Calculations on the third transition state in the aqueous cleavage of the Ge-Cl bond of Ge(OH)3-Cl by acid hydrolysis with H3O⁺ (3 further explicit waters, etchant at 1 mol/L, associative path; at this point: Ge-Cl breaks) with B3LYP-D4/C-PCM yield a Ge–Cl(leaving group) distance of 2.820 Å and a magnitude of the imaginary wavenumber of 82 cm^-1.
Calculations on gaseous GeCl(OH)3 with PBE0-D3(BJ) yield a d(Ge-Cl), centre to ligand of 2.144 Å, a d(Ge-O), centre to ligand of 1.742 Å, a partial charge on the central Ge from IAO population analysis of 1.55 e and a q_Bader(Ge), central atom of 2.39 e.
Calculations on gaseous GeCl3I (name: trichloroiodogermane) with ωB97X-D3(BJ) yield a Ge–Cl interatomic distance (central atom to ligand) of 2.116 Å, a R_Ge–I of 2.447 Å, a bond angle ∠(Cl–Ge–Cl) of 108 °, a smallest Cl–Ge–I bond angle of 110 ° and a maximum Cl-Ge-I angle of 111 °.
With ωB97X-D3(BJ), we obtain for gaseous GeCl2(NEtMe) (name: dichloro(ethylmethylamido)germanium) a Ge–Cl interatomic distance (central atom to ligand) of 2.170 Å, a R_Ge–N of 1.828 Å, a bond angle ∠(Cl–Ge–Cl) of 108 °, a smallest Cl–Ge–N bond angle of 105 ° and a maximum Cl-Ge-N angle of 106 °.
With ωB97X-D3(BJ), we obtain for gaseous GeCl2(C2H4)⁺ (doublet, cation of: dichloro(ethylene)germanium) a Ge–Cl interatomic distance (central atom to ligand) of 2.095 Å, a shortest distance from the central germanium atom to a ligand carbon atom of 2.227 Å, a largest Ge–C separation between centre and ligand of 2.572 Å, a C2H4-Ge-Cl angle of 103 degrees and a bond angle ∠(Cl–Ge–Cl) of 114 °.
Calculations on gaseous GeCl2(NH2Me) with PBE0-D3(BJ) yield a d(Ge-Cl), centre to ligand of 2.250 Å, a d(Ge-N), centre to ligand of 2.154 Å, a partial charge on the central Ge from IAO population analysis of 0.53 e and a q_Bader(Ge), central atom of 1.12 e.